First-principles data

harmonic phonons (r2SCAN, with PBEsol+U's Born charges) run on Rb3Mn2Br7 in I4/mmm, tetragonal finished: r2SCAN-calculated lowest optical vibrational frequency at Γ (minus sign for imaginary modes) = 28 cm⁻¹, max. phonon frequency at q = 0 (r2SCAN, without NAC) = 186 cm⁻¹, ω_min at cell-doubling q-points (r2SCAN, negative if imaginary) = 4 cm⁻¹, r2SCAN most negative phonon frequency (0 if no imaginary modes) = 0 cm⁻¹, r²SCAN maximum phonon frequency ω_max = 195 cm⁻¹, centre of gravity of the r²SCAN vibrational density of states = 85 cm⁻¹